Simulation summary

| formula | symmetry | method | remark | result |
|---|---|---|---|---|
| P42/nmc HfO2(101) on I-42d CuAlS2(101), fit 3 | - | r2SCAN+rVV10 | - | ideal work of separation 1.27 J m⁻²; shortest interfacial contact distance 1.70 Å; dipole potential step across the interface -1.40 eV |
| rhombohedral NaBiO<sub>3</sub>(0001) on top of tetragonal BaTiO<sub>3</sub>(100) | - | r2SCAN+rVV10 | - | ideal work of separation 0.702 J m⁻²; shortest interfacial contact distance 2.14 Å; dipole potential step across the interface -2.13 eV |
| rhombohedral RbSmSe<sub>2</sub>(10-14) on top of cubic GaN(110) | - | r2SCAN+rVV10 | - | ideal work of separation 1.34 J m⁻²; shortest interfacial contact distance 2.36 Å; dipole potential step across the interface -1.50 eV |
| orthorhombic Ag<sub>2</sub>SeO<sub>4</sub>(001) on top of hexagonal InGaO<sub>3</sub>(0001) | - | r2SCAN+rVV10 | - | ideal work of separation 0.762 J m⁻²; shortest interfacial contact distance 1.98 Å; dipole potential step across the interface -0.273 eV |
| Zn<sub>2</sub>Sn<sub>2</sub>As<sub>3</sub>N | C2, #5 | DFT-r2SCAN | - | ΔH<sub>f</sub> -0.1 eV atom⁻¹ |
| NaCl-type NaI(110) on top of monoclinic Ga<sub>2</sub>O<sub>3</sub>(100) | - | r2SCAN+rVV10 | - | ideal work of separation 0.294 J m⁻²; shortest interfacial contact distance 2.62 Å; dipole potential step across the interface 0.0724 eV |
| P-31c Ti3O(0001) on R3m InSe(0001) | - | r2SCAN+rVV10 with HSE06 band edges | this method failed a lab check: a barrier's change between two metals on one substrate | n-type Schottky barrier height 0.553 eV; p-type Schottky barrier height 0.571 eV |
| B1 NdSb(100) on top of hexagonal AlN(10-10) | - | r2SCAN+rVV10 | this method failed a lab check: work of separation | ideal work of separation 0.972 J m⁻² |
| layered hexagonal MgMoN<sub>2</sub>(10-12)/hexagonal WSe<sub>2</sub>(0001) stack, fit 2 | - | r2SCAN+rVV10 with HSE06 band edges | - | VBO (MgMoN<sub>2</sub> relative to WSe<sub>2</sub>) 0.528 eV; CBO (MgMoN<sub>2</sub> relative to WSe<sub>2</sub>) 0.391 eV |
| layered hexagonal MgMoN<sub>2</sub>(10-12) on top of monoclinic Ga<sub>2</sub>O<sub>3</sub>(100) | - | r2SCAN+rVV10 | - | ideal work of separation 1.28 J m⁻²; shortest interfacial contact distance 1.94 Å; dipole potential step across the interface 0.307 eV |
| trigonal NiTe<sub>2</sub>(0001) on top of MgCu2-type HfMo<sub>2</sub>(111) | - | r2SCAN+rVV10 | - | ideal work of separation 2.80 J m⁻²; shortest interfacial contact distance 2.63 Å; V<sub>CPD</sub> 1.02 eV |
| Pnma GeS(100) on P-3m1 ZrS2(0001) | - | r2SCAN+rVV10 | - | ideal work of separation 0.333 J m⁻²; shortest interfacial contact distance 3.13 Å; dipole potential step across the interface -0.416 eV |
| Pm-3m NdHg(100) on Amm2 BaTiO3(010) | - | r2SCAN+rVV10 | this method failed a lab check: work of separation | ideal work of separation 2.07 J m⁻² |
| cubic RbI(100) on top of rhombohedral Bi<sub>2</sub>Te<sub>2</sub>S(0001) | - | r2SCAN+rVV10 | - | ideal work of separation 0.213 J m⁻²; shortest interfacial contact distance 3.93 Å; dipole potential step across the interface -0.260 eV |
| R-3m RbDyO2(10-14) on P42/mnm GeO2(110) | - | r2SCAN+rVV10 with HSE06 band edges | 4f levels left out | VBO (RbDyO<sub>2</sub> relative to GeO<sub>2</sub>) 1.02 eV; CBO (RbDyO<sub>2</sub> relative to GeO<sub>2</sub>) 2.31 eV |
| pyrochlore Bi<sub>2</sub>Sn<sub>2</sub>O<sub>7</sub> | - | DFT-r2SCAN | - | ΔH<sub>f</sub> -1.6 eV atom⁻¹ |
| tetragonal NbAs(103) on top of bixbyite Gd<sub>2</sub>O<sub>3</sub>(110) | - | r2SCAN+rVV10 | this method failed a lab check: work of separation | ideal work of separation 1.23 J m⁻² |
| P63/mmc Mg(10-10) on I4/mcm Ir3Si(101) | - | r2SCAN+rVV10 | - | ideal work of separation 3.42 J m⁻²; shortest interfacial contact distance 2.51 Å; V<sub>CPD</sub> -1.51 eV |
| Hf-terminated SrHfO<sub>3</sub>(010) with a Pd(111) overlayer | - | r2SCAN+rVV10 with HSE06 band edges | - | n-type Schottky barrier height 3.12 eV |
| Cmcm CrB(010) on I4/mmm Ba2PbO4(001) | - | r2SCAN+rVV10 with HSE06 band edges | this method failed a lab check: a barrier's change between two metals on one substrate | n-type Schottky barrier height -0.193 eV; p-type Schottky barrier height 2.60 eV |
| C2/m Ca3V2O8(11-2) on I41/amd HfSiO4(101) | - | r2SCAN+rVV10 | - | ideal work of separation 1.75 J m⁻²; shortest interfacial contact distance 2.05 Å; dipole potential step across the interface 0.869 eV |
| hexagonal NbSe<sub>2</sub>(0001) on top of hexagonal BN(0001) | - | r2SCAN+rVV10 | - | shortest interfacial contact distance 3.37 Å; dipole potential step across the interface 0.250 eV |
| CaHf<sub>0.25</sub>Zr<sub>0.75</sub>O<sub>3</sub>–PbTi<sub>0.25</sub>Zr<sub>0.75</sub>O<sub>3</sub> heterointerface, coherently strained to (001)-oriented CaZrO<sub>3</sub> | - | a dielectric-dependent hybrid + spin-orbit coupling | - | VBO (CaHf0.25Zr0.75O3 relative to PbTi0.25Zr0.75O3) -1.25 eV; calculated band gap of CaHf0.25Zr0.75O3 6.24 eV; calculated band gap of PbTi0.25Zr0.75O3 2.98 eV |
| (21-1) Ti<sub>5</sub>N<sub>2</sub> surface | C2/c, #15 | DFT-r2SCAN | - | surface energy σ 2.4 J m⁻² |